First-principles data

At the r²SCAN+rVV10 level, the ligand transfer F* + Sn(acac)2 → acac* + SnF(acac), which hands acac to a top Hf atom (originally bonded to 5 F and 1 O) on a-HfO$_{2}$ surface, F surface density 6.7 nm⁻² (1.19 nm² cell) (remark: one patch of a glass that a learned potential made; the surface is metastable, as it has a lower form) shows a length of the new O-Hf bond in the product of 2.15 Å.